1. Au₇Al [I4/mmm]: LDA N(E) within ~0.2 eV of E_F 0.289 states/eV per atom
2. CaSc₂O₄ [Pnma], [010] axis strained uniaxially by +3%: PBE0 calculated energy gap 6.0 eV